Simulation summary

RPBE//r2SCAN+rVV10 predicts that the removal of one surface atom as SiI(g) on Si(100)-(2×1), with one H on each dimer atom, after replacing 0.8 H per nm² by I (1.18 nm² cell) (remark: not checked against measurements; an upper bound) has an E_rem, lowest value among the sites found, any ligands sourced from the surface of 5.27 eV.